DFT results

- aqueous-phase [Sn(C3H4N2)(OH)(H2O)]+, distorted trigonal pyramidal, singlet, ligand bound by 1 ring N, protonated at ring N; ligand, in any protonation state: imidazole: ωB97M-V/SMD//B3LYP-D4 with no outer waters ligand ring N–Sn Wiberg bond order 0.47, WBI(Sn–OH) 0.68, Sn–O(H2O) WBI 0.29